DFT results

At the r²SCAN level, an O atom (bonded to 2 In and 2 Zn; 3.43 Å from the defect) at interstitial H (charge -1; as a hydroxyl; nearest metals Zn at 2.7 Å, In at 2.8 Å, Ga at 2.8 Å, In at 3.0 Å and Zn at 3.1 Å) in amorphous InGaZnO₄ with a low mass density of 5.24 g cm⁻³ (remark: not checked against measurements; a learned potential made the glass; metals trap two of the electrons, and in HSE06 such forms are almost never as stable as charge +1; includes a lasting rearrangement of the glass; without the cell's charged background, about 0.2 eV higher per unit of positive charge; with the core hole its sign may differ) shows a ΔEB(O 1s, initial state) with respect to the pristine-film O average of -0.04 eV and an O 1s BE shift (initial state only, same atom, defective minus pristine) of -0.41 eV.